Calculated properties

Within r2SCAN+rVV10, triclinic Lu(ClO4)3·3H2O (P-1) is found to have a H–O nearest-neighbor distance of 0.97 Å, a Cl–O nearest-neighbor distance of 1.42 Å and a Lu–O nearest-neighbor distance of 2.22 Å.
Within DFT-r2SCAN, rhombohedral lithium strontium plutonium oxide Li2SrPuO6 (R-3) is found to have a Pu–O nearest-neighbor distance of 1.96 Å, a Li–O nearest-neighbor distance of 2.00 Å and a Sr–O nearest-neighbor distance of 2.51 Å.
orthorhombic La-Y-Ga compound LaY2Ga4 (Immm) was studied in DFT-r2SCAN, where its Ga–Ga nearest-neighbor distance equals 2.51 Å, its Y–Ga nearest-neighbor distance equals 3.05 Å and its La–Ga nearest-neighbor distance equals 3.28 Å.
Within r2SCAN+rVV10, triclinic C11H11F5O3S (P-1) is found to have a C–H nearest-neighbor distance of 1.08 Å, a C–O nearest-neighbor distance of 1.22 Å, a C–C nearest-neighbor distance of 1.36 Å and a S–F nearest-neighbor distance of 1.60 Å.
Within DFT-r2SCAN, tetragonal zirconium vanadium gold nitride Zr2VAuN (P4/mmm) is found to have a V–N nearest-neighbor distance of 2.02 Å, a Zr–N nearest-neighbor distance of 2.23 Å and a Zr–Au nearest-neighbor distance of 3.01 Å.
Li2CuUS4 (P2/m) was studied in DFT-r2SCAN, where its Cu–S nearest-neighbor distance equals 2.36 Å, its Li–S nearest-neighbor distance equals 2.49 Å and its U–S nearest-neighbor distance equals 2.53 Å.
RbNaTl2Br4 (P2/m) was studied in r2SCAN+rVV10, where its Na–Br nearest-neighbor distance equals 3.09 Å, its Tl–Br nearest-neighbor distance equals 3.24 Å and its Rb–Br nearest-neighbor distance equals 3.29 Å.
ZrNiRhIn (F-43m) was studied in DFT-r2SCAN, where its Ni–In nearest-neighbor distance equals 2.77 Å, its Zr–Ni nearest-neighbor distance equals 2.77 Å and its Zr–Rh nearest-neighbor distance equals 2.77 Å.
monoclinic magnesium manganese vanadium oxide MgMnV4O12 (C2) was studied in r2SCAN+U, where its V–O nearest-neighbor distance equals 1.64 Å, its Mg–O nearest-neighbor distance equals 2.06 Å and its Mn–O nearest-neighbor distance equals 2.08 Å.
Within r2SCAN+U, tetragonal cesium actinium tungsten oxide CsAcW2O7 (P4/mmm) is found to have a W–O nearest-neighbor distance of 1.74 Å, an Ac–O nearest-neighbor distance of 2.69 Å and a Cs–O nearest-neighbor distance of 3.21 Å.
monoclinic scandium chromium indium carbide Sc4Cr2In3C3 (C2/c) was studied in DFT-r2SCAN, where its Cr–C nearest-neighbor distance equals 2.06 Å, its Sc–C nearest-neighbor distance equals 2.24 Å and its In–In nearest-neighbor distance equals 2.97 Å.
Within r2SCAN+rVV10, Cs4Rb2SbAs (P-6m2) is found to have a Rb–As nearest-neighbor distance of 3.59 Å, a Rb–Sb nearest-neighbor distance of 3.59 Å, a Cs–Cs nearest-neighbor distance of 3.74 Å and a Cs–As nearest-neighbor distance of 3.78 Å.
Within DFT-r2SCAN, tetragonal Y-V-Pt compound YVPt6 (P4/mmm) is found to have a Pt–Pt nearest-neighbor distance of 2.74 Å, a V–Pt nearest-neighbor distance of 2.74 Å and an Y–Pt nearest-neighbor distance of 2.82 Å.
Within DFT-r2SCAN, orthorhombic La-Pd-Pt compound LaPdPt (Cmcm) is found to have a Pd–Pt nearest-neighbor distance of 2.82 Å and a La–Pd nearest-neighbor distance of 2.85 Å.
Ba2CeAg2S5 (C2/m) was studied in r2SCAN+rVV10, where its Ag–S nearest-neighbor distance equals 2.50 Å, its Ce–S nearest-neighbor distance equals 2.70 Å and its Ba–S nearest-neighbor distance equals 3.11 Å.
Within DFT-r2SCAN, monoclinic RbOH·H2O (P21/c) is found to have an O–H nearest-neighbor distance of 0.97 Å and a Rb–O nearest-neighbor distance of 2.92 Å.
Na2CoGa2O6 (C2/m) was studied in r2SCAN+U, where its Co–O nearest-neighbor distance equals 1.89 Å, its Ga–O nearest-neighbor distance equals 1.98 Å and its Na–O nearest-neighbor distance equals 2.35 Å.
Within DFT-r2SCAN, antifluorite dicalcium stannide is found to have a Ca–Sn nearest-neighbor distance of 3.27 Å.
Within DFT-r2SCAN, BaTiRuO6 (P312) is found to have a Ru–O nearest-neighbor distance of 1.91 Å, a Ti–O nearest-neighbor distance of 1.95 Å and a Ba–O nearest-neighbor distance of 2.71 Å.
tetragonal Hf-Mn-Ni compound Hf5Mn4Ni (P4/mmm) was studied in DFT-r2SCAN, where its Hf–Mn nearest-neighbor distance equals 2.69 Å and its Hf–Ni nearest-neighbor distance equals 2.75 Å.
orthorhombic strontium nickel silicide SrNi2Si2 (Cmcm) was studied in DFT-r2SCAN, where its Ni–Si nearest-neighbor distance equals 2.24 Å and its Sr–Ni nearest-neighbor distance equals 3.15 Å.
tetragonal Ti-Pt-Zn compound Ti3PtZn2 (P4mm) was studied in DFT-r2SCAN, where its Ti–Pt nearest-neighbor distance equals 2.64 Å and its Ti–Zn nearest-neighbor distance equals 2.71 Å.
Within DFT-r2SCAN, orthorhombic GdBa4SbO8 (Cmmm) is found to have a Sb–O nearest-neighbor distance of 1.98 Å, a Gd–O nearest-neighbor distance of 2.26 Å and a Ba–O nearest-neighbor distance of 2.50 Å.
Within r2SCAN+U, monoclinic VCsP2O7 (P21/c) is found to have a P–O nearest-neighbor distance of 1.51 Å, a V–O nearest-neighbor distance of 1.96 Å and a Cs–O nearest-neighbor distance of 2.98 Å.